DFT results

interstitial O in amorphous In-Ga oxide (In:Ga = 2:1), at a site where it rests at charge 0 as a peroxide ion, with O bonded to Ga at 1.92 Å, In at 2.18 Å, and O bonded to In at 2.15 Å, In at 2.26 Å; r2SCAN meta-GGA (remark: a learned potential made the glass; not checked against measurements, and a related check on crystals missed; the RPA puts such levels lower in energy; one site in one model); transition level ε(2-/0) measured down from the CBM: 0.67 eV
breaking of the V-O bond in a cluster model of V2O5, VO(OH)2-OVO(OH)2, on reaction with HF2⁻ in the aqueous phase, plus 3 explicit H2O, etchant conc. 1 M, route beginning with attachment of the incoming group to the metal; r²SCAN-D4/SMD//B3LYP-D4 (remark: this method missed its lab check; includes the metal's uptake of water; the metal may hold too few waters; forms with a further bridge, which can be much lower, were left out); first transition-state free energy with respect to infinitely separated reactants (vanadium–fluorine bond formation and hydrogen transfer, 25 °C): 20.3 kJ/mol; free-energy difference at 25 °C (first intermediate, with the bond intact and a non-water entering group attached to the metal, minus separated reactants): -29.7 kJ/mol; Gibbs free energy change at 25 °C from the separated reactants to the second intermediate, with the bond intact and a new non-water ligand on the metal center: -21.1 kJ/mol; Gibbs free energy of the third intermediate (bond intact, new non-water ligand on the metal) relative to the separated reactants at 25 °C: -4.7 kJ/mol
glassy GeSe2, reaction Ge-Se + HBr → Ge-Br + H-Se of one molecule with one Ge-Se bond, breaking one 2.5 Å bond, chosen for its low saddle-point energy, between an attacked Ge with 3 Se ligands and a leaving Se linking 2 Ge at an angle of 93°; rev-vdW-DF2 on r²SCAN+rVV10 geometries (remark: not checked against measurements; a learned potential made the glass); energy of the pre-reaction complex relative to the gas-phase molecule and the bare glass: -0.48 eV
ferroelectric orthorhombic HfO2, carbon–magnesium defect pair (C_O–Mg_Hf), charge +1, spin 1/2, on the O site with 3 Hf at a mean 2.10 Å, about C1 symmetry, nucleus: O with 1 C at 1.39 Å, 1 Mg at 2.13 Å and 2 Hf at 2.29 to 2.64 Å, 1.39 Å from the atom with the most spin; HSE06 hybrid DFT (remark: the electron may be partly the host's own); isotropic part of the ¹⁷O hyperfine tensor: -18.9 MHz; A_dip(¹⁷O) (A∥ = A_iso + 2A_dip): -20.3 MHz; CQ(¹⁷O): -7.51 MHz; EFG asymmetry (Vxx − Vyy)/Vzz: 0.26; net spin within the atom's Voronoi cell: 0.113 electrons; PAW-sphere s spin population of the atom: 0.003 electrons
monoclinic ZrO2 (P21/c, monoclinic), molybdenum dopant on a zirconium site, charge +1, spin 1/2, about C1 symmetry, nucleus: O with 1 Mo at 1.93 Å and 2 Zr at 2.15 to 2.24 Å, 1.93 Å from the atom with the most spin; HSE06 hybrid DFT; smallest-magnitude principal value of the ¹⁷O hyperfine tensor: 5.74 MHz; ¹⁷O HFC principal value Aii (second largest in magnitude): 8.15 MHz; ¹⁷O HFC principal value Aii (greatest in magnitude): -12.8 MHz; core contribution to the ¹⁷O Fermi contact term: 2.32 MHz
ordered Ga0.25Al0.75P (P-43m, cubic), cadmium dopant on an aluminum site, ordered phase of the alloy; HSE06 hybrid DFT (remark: not checked against measurements); most positive thermodynamically stable charge state: 0.00 e; minimum stable charge q_min: -1 e
reaction SiH3Cl* → SiH2Cl* + H* on Si-terminated CoSi2(111) precovered with 2.7 Me-amd per nm², 1.49 nm² cell, Me-amd: N,N'-dimethylacetamidinate; rev-vdW-DF2 (remark: this method missed its lab check on clean surfaces' barriers; the layer rearranges into a lower form than its reference; the layer has a lower arrangement that the search missed; DFT didn't follow the whole path); reverse activation barrier from the separately adsorbed products: 1.48 eV
MgO (Fm-3m), interstitial C, charge +4; HSE06 hybrid DFT; isotropic on-site force constant of C: 44.0 eV/Å²
GaN(10-10), with one NH2 on each top Ga and one H on each top N, after adsorbing 2.0 HCl per nm², reaction HCl(g) → HCl(surface, split or whole), 0.99 nm² cell; rev-vdW-DF2//r²SCAN+rVV10 (remark: not checked against measurements); average reaction energy from zero to this coverage: -1.63 eV; mean energy of reaction for raising the coverage from 1.0 per nm² to this value: -1.74 eV
BN in the cubic F-43m structure with 3.12% of the B atoms replaced by Sn (2.7×10²¹ cm⁻³), periodically repeated neutral dopants, lattice constants fixed at the undoped r2SCAN values; r2SCAN meta-GGA (remark: the same calculation in HSE06 missed its lab check); optical effective mass change with SOC relative to the value without SOC (undoped host, rigid bands, equal electron count): 0.0 %
Ni(PF3)* dissociation to Ni* + PF3* over Al-terminated Ni2Al3(10-11); harmonic transition-state theory on r²SCAN+rVV10//rev-vdW-DF2 (remark: the same calculation in rev-vdW-DF2 missed its lab check on barriers; the barrier may be too low, as DFT didn't follow the whole path; an earlier saddle may be higher); base-10 logarithm of the forward reaction rate constant in s⁻¹ at 200 °C: 1.4; base-10 logarithm of the forward reaction rate constant in s⁻¹ at 300 °C: 3.4; base-10 logarithm of the forward reaction rate constant in s⁻¹ at 400 °C: 4.8
CH3OH* → CH2OH* + H* on Mo(110) precovered with 7.1 CO/nm², 1.12 nm² of surface per periodic cell; harmonic transition-state theory on optB88-vdW//rev-vdW-DF2 (remark: the same calculation in rev-vdW-DF2 missed its lab check on clean surfaces' barriers; any barrier to entering the layer is left out); log10 of the reactive uptake coefficient at 300 °C, excluding site blocking by the layer: -0.6
reaction Ir(EtCp)(CO)2* → Ir(cyclo[C(CHCH3)CHCHCHCH])(CO)2* + H* on Ir(111) precovered with 7.4 O per nm², 1.61 nm² of surface per periodic cell; harmonic transition-state theory on RPBE//rev-vdW-DF2 (remark: may be too fast, as any rise to the separated fragments isn't counted; the reactant is unbound in this method, so this means little); base-10 logarithm of the forward reaction rate constant in s⁻¹ at 200 °C: 0.3; base-10 logarithm of the forward reaction rate constant in s⁻¹ at 300 °C: 2.5; base-10 logarithm of the forward reaction rate constant in s⁻¹ at 400 °C: 4.1
Ti on Si's site with added H near the interface of nitrided SiO2 on the polar faces of 4H-SiC, 3.1 Å into the 4H-SiC from interface 1, the Si face, (0001), of 4H-SiC against nitrided SiO2; HSE06 hybrid DFT (remark: one site in one model; shallow levels aren't counted; its depth differs with its charge); lowest-formation-energy charge state with the Fermi level at the valence band edge of 4H-SiC: 1 e; thermodynamically stable charge state with the Fermi level at the 4H-SiC CBM: -2 e
α-cristobalite SiO2(101) surface with 4.9 single silanol groups per nm², band of the bend of OH bonded to La (one mode per cell) at the reacting site after the step La-O-H* + HfCl4 → La-O-HfCl3* + HCl (earlier: LaCp3 binds at O-H and loses Cp as CpH, then H2O replaces the grafted group's Cp with OH, releasing CpH (twice)), cell covering 1.6 square nanometres; r²SCAN+rVV10 (remark: not checked against measurements; the product may have lower forms; less sure, as it couples to atoms that were held); IR intensity per cell from the dynamic dipole normal to the surface: 0.9 km/mol
CH2CH2OH on Rh(111) with 2.5 Me-amd nm⁻² preadsorbed, 1.57 nm² cell, Me-amd: N,N'-dimethylacetamidinate; optB88-vdW//rev-vdW-DF2 (remark: the same calculation in rev-vdW-DF2 missed its lab check on clean surfaces; the clean surface's cell may differ in width); change in E_ads with respect to the pristine surface (positive = less strongly bound): 0.09 eV
β-Si3N4(10-10) with surface group densities of 4.5 nm⁻² for NH2 and 4.5 nm⁻² for NH, etch step (*N)3Si(NH2) + HCl(g) → (*N)2SiCl(NH2) + *NH (HCl breaking the Si-N back bond), computational cell spanning 1.32 nm² in the surface plane; rev-vdW-DF2//r²SCAN+rVV10 (remark: r2SCAN+rVV10 missed its lab check on barriers; a higher saddle may lie on the way; a proton is already shared or passed in the adsorbed state; the saddle covers only a later part of the step); activation barrier relative to the adsorbed reactants: 2.15 eV
alpha-Al2O3 (R-3c), Ca on Al's site, charge +1, spin 1, about C1 symmetry, nucleus: Al with 6 O at 1.80 to 2.05 Å, 2.0 Å from the atom with the most spin, mean of 2 alike; HSE06 hybrid DFT (remark: the isotropic part lacks core polarization); isotropic component of the aluminum-27 hyperfine interaction: -7.49 MHz; axial part b of the aluminum-27 hyperfine interaction (A∥ = A_iso + 2b): -0.31 MHz
amorphous In-Ga-Zn-O (In:Ga:Zn = 1:3:2), O atom (bonded to 2 Ga and 1 Zn; 2.81 Å from the defect) at an O vacancy holding two H (charge +2; as one H on metal and a hydroxyl; the missing O was bonded to 1 Ga and 3 Zn; nearest metals Zn at 1.8 Å, Zn at 1.9 Å, Ga at 2.2 Å, Zn at 2.9 Å and Ga at 3.3 Å); r2SCAN meta-GGA (remark: not checked against measurements; a learned potential made the glass; without the cell's charged background, about 0.2 eV higher per unit of positive charge; with the core hole its sign may differ); O 1s binding energy shift without final-state effects, relative to the O average in the defect-free film: 0.07 eV; defect-induced initial-state shift in the O 1s binding energy of the same atom: 0.04 eV
a single Rh adatom on Pd(111); r²SCAN+rVV10 (remark: this method missed its lab check on metal adatoms; the slab's magnetism may be an artefact); adsorption energy relative to the free atom (negative = bound): -3.737 eV
O_i close to the Si(110)–SiO2 boundary, 3.2 Å into the amorphous SiO2 from interface 1, bonded to 2 Si at charge 0, bonded to 1 H + 1 Si at charge -2; TASK (remark: one site in one model; its rebonding leaves an atom further out short of a bond; the defect moves or rebonds away from this site; not converged with the cell's size; the same calculation in HSE06 missed its lab check); effective electron correlation energy, U_eff, of the defect in charge state -1: -0.37 eV
O vacancy with 2 added H atoms near the monoclinic HfO2(001)/amorphous SiO2 interface, 2.5 Å from interface 1, on the monoclinic HfO2 side; r2SCAN meta-GGA (remark: one site in one model; not checked against measurements); binding energy (positive if bound) relative to 2 free H atoms (Fermi level at the CBM of monoclinic HfO2): 5.73 eV
sulfur-substituted Zn0.67Mg0.33O in the layered hexagonal structure held planar, with 2.08% of anion sites occupied by S, relaxed lattice parameters and positions (zero stress), one Zn32Mg16O47S SQS, no configurational averaging; r²SCAN+rVV10; effective coordination number of sulfur: 4.9; average first-shell bond length of S: 2.271 Å
rutile SnO2 (P42/mnm, tetragonal), technetium dopant on a tin site, charge +1, spin 1, about C2h symmetry, nucleus: Sn with 6 O at 2.06 to 2.10 Å, 3.73 Å from the atom with the most spin, mean of 2 alike; r²SCAN on HSE06 geometries; net spin within the atom's Voronoi cell: 0.003 electrons
reactant complex of the gas-phase ligand exchange NbH3Cp2 + Al(CH3)3 → NbH3(CH3)Cp + Al(CH3)2Cp, singlet state; ωB97X-D3(BJ); entropy with respect to the infinitely separated reactants (298 K, 1 bar): -174.4 J/(mol K); length of the additional Nb-Al bond between the two reactants: 3.42 Å; Nb-Al Mayer bond order (extra bond between the reactants): 0.23; length of the additional H-Al bond between the two reactants: 1.80 Å; H-Al Mayer bond order (extra bond between the reactants): 0.23; Hirshfeld group charge Q of the atoms originating from the first reactant: 0.30 e
amorphous gallium zinc oxide with an atomic Ga:Zn ratio of 2:1, O atom (bonded to 1 Ga and 2 Zn; 3.84 Å from the defect) at interstitial H (charge +1; as a hydroxyl; nearest metals Zn at 2.4 Å, Ga at 2.4 Å, Ga at 2.5 Å, Zn at 2.6 Å and Ga at 2.7 Å); r2SCAN meta-GGA (remark: not checked against measurements; a learned potential made the glass; without the cell's charged background, about 0.2 eV higher per unit of positive charge; with the core hole its sign may differ); O 1s binding energy shift without final-state effects, relative to the O average in the defect-free film: -0.53 eV; defect-induced initial-state shift in the O 1s binding energy of the same atom: -0.08 eV
gas-phase reaction WF6 + Si(OOH)(OSiH3)3 → W(OOSi(OSiH3)3)F5 + HF, second reactant: a molecular model of a hydroperoxide; surface modeled: silica; r²SCAN-D4//ωB97X-D3(BJ) (remark: not checked against measurements; the new group bends back onto the metal, which a surface may not allow); reaction enthalpy ΔHr (298 K): 6.9 kJ/mol
an O vacancy with added F near the interface of SiO2 on the polar faces of GaN, 1.2 Å into the amorphous SiO2 from interface 1, the Ga face, (0001), of GaN against SiO2; TASK (remark: one site in one model; includes a wider rearrangement of the stack; the same calculation in HSE06 missed its lab check); defect transition level (+1/-1) above EV of GaN: 2.42 eV
dissociation of adsorbed Si3H8 into adsorbed SiH3SiHSiH3 and H on O-covered, Si-terminated tetragonal WSi2(112) (12.9 O nm⁻²), 1.24 nm² of surface per periodic cell; harmonic transition-state theory on r²SCAN+rVV10//rev-vdW-DF2 (remark: the same calculation in rev-vdW-DF2 missed its lab check on clean surfaces' barriers; the surface itself rearranges; may include a further rebuilding of the surface); log10 kb (s⁻¹ per site, unit coverages) at 300 °C: -1.1; log10 of the reactive uptake coefficient at 300 °C, excluding site blocking by the layer: -9.0
H-terminated Ge(111) (one H per top Ge atom) with 2.4 H per nm² replaced by Br, removal of one surface atom as GeBr2(g), simulation cell with a 1.25 nm² cross-section parallel to the surface; rev-vdW-DF2//r²SCAN+rVV10 (remark: not checked against measurements; an upper bound); lowest-energy removal cost among the sites examined, any ligands taken off the surface: 3.81 eV
NH3 adsorbed on Ru(10-15) precovered with 2.2 tmm per nm², 1.35 nm² cell, tmm: trimethylenemethane; rev-vdW-DF2 (remark: this method missed its lab check on clean surfaces; the layer rearranges into a lower form than its reference; the layer has a lower arrangement that the search missed; the search may have missed a lower arrangement of the layer); binding energy to the surface (negative if bound): -1.06 eV; change in E_ads with respect to the pristine surface (positive = less strongly bound): 0.29 eV
ligand redistribution BCl2CH3(g) + Al(CH3)3(g) → BCl(CH3)2(g) + Al(CH3)2Cl(g); transition-state theory with Eckart tunneling on PW6B95-D3(BJ)//ωB97X-D3(BJ) (remark: not checked against measurements; overstated, as the saddle lies below the reactants); log10 rate constant (cm3 molecule-1 s-1, 100 °C, high-P limit): -14.5; log10 rate constant (cm3 molecule-1 s-1, 200 °C, high-P limit): -14.5; log10 rate constant (cm3 molecule-1 s-1, 300 °C, high-P limit): -14.5; log10 rate constant (cm3 molecule-1 s-1, 400 °C, high-P limit): -14.5